Computed values

MgCd3O4 in P-43m | DFT (r2SCAN) | bulk modulus K: 112 GPa
In4SSb4Zn in No. 160 | DFT (PBEsol) | volume per atom: 32 A^3/atom
CaLaAuCu in P3m1 | hybrid DFT (HSE06) (remark: without LO-TO splitting) | ω_max(Γ): 215 1/cm
Cs4H4S3Te in No. 8 | DFT (PBEsol) | volume per atom: 28 A^3/atom
ordered NaGaTe0.5Se1.5 in No. 5 | DFT (PBEsol) | softest optical mode frequency at q = 0 (negative if unstable): 41.33 1/cm | average electronic part of the relative permittivity: 6.015 | direction-averaged n(0): 2.453
Nb2RhSi2 in No. 127 | WC | DOS near E_F (about ±0.2 eV): 0.642 states/eV per atom
Ag3Rb3Sb2 in No. 166 | PET-OMat-S (machine-learned potential) | C44: 7.95 GPa | ν_H: 0.313 | polycrystalline longitudinal sound velocity: 2.207 km/s | v_t (polycrystal): 1.151 km/s | Debye characteristic temperature from elastic data: 116.7 K
B4CO4 in I-4 | DFT (r2SCAN) (remark: without LO-TO splitting) | ω_max(Γ): 1174 1/cm
Cd2MnS3 in No. 186, biaxial ε_∥ = +2%, (11-20) plane | hybrid DFT (HSE06) (remark: not the ground state; without LO-TO splitting) | ω_max(Γ): 317 1/cm
AgGaHg2Te4 in No. 121, biaxial ε_∥ = +1.2%, (001) plane | DFT (r2SCAN) | elastic strain energy: 1.227 meV atom⁻¹ | mean in-plane stress (negative in compression): 0.485 GPa
CdPb5S5Se in No. 156, uniaxial strain ε = +1% along [0001] | MACE-MPA-0 (machine-learned potential) | volume per atom: 27 A^3/atom
Au4Ge2Zn in No. 123 | r²SCAN+SOC (remark: doubtful: it includes the strain energy of another functional's geometry) | formation energy from the elements: 0.1 eV/atom